DFT results

Compound & Case & Functional & Remark & Ground-state Bader charge of O [e] & Atoms-in-molecules (AIM) charge on O with the core vacancy present and its charge counted [e] & Bader electrons gained by the adsorbate upon core-hole creation (overestimates the charge transfer) \\
\hline
α-cristobalite SiO$_{2}$(101) surface with 4.9 single silanol groups per nm² & O atom (in C4H10AlO4; bonded to C and Al; accepting an H bond from O) of the adsorbed product of the step O-AlMe(OiPr)* + O3 → O-Al(OiPr)(CH2-OOOH)* (earlier: AlMe2(OiPr) monomer binds at O-H and loses Me as CH4), 0.61 nm⁻² coverage & r²SCAN on r²SCAN+rVV10 geometries & the product may have lower forms & -1.37 & -0.78 & 0.12 \\